Formula, Symmetry, System, Functional, Remark, Surface formation energy [J m⁻²]
ZnSiAsP (1 1 0), No. 9, -, r2SCAN, -, 0.96
HfCo₂Al₅ (1 1 6), No. 139, -, r2SCAN, -, 1.95
In₂SeS₂ (2 1 1), No. 109, -, r2SCAN, may be polar, 0.48
KSrBiWO6, P42/nnm, (101) surface, r2SCAN, -, 0.60
LiRhAl₂ (1 1 1), No. 225, -, r2SCAN, -, 1.37
SnXe7I8F56, C2/m, (11-1) surface, r2SCAN+rVV10, perhaps lowered by a distortion, 0.21
Zr₆FeBi₂ (21-30), No. 189, -, r2SCAN, -, 1.33
Lu₄HfN₅ (0 0 1), No. 139, -, r2SCAN, -, 1.36